Within r²SCAN+rVV10, Ti2Te3S [Pm] is found to have a calculated bandgap energy of 0.0 eV.